## Ir9CoFe2 (P4/mmm), 193Ir Mössbauer resonance
r2SCAN meta-GGA results
average Mössbauer isomer shift (IS) referenced to iridium metal: 0.40 mm/s